germanium disulfide, two-dimensional structure by vdW-DF-cx → ionization potential 5.31 eV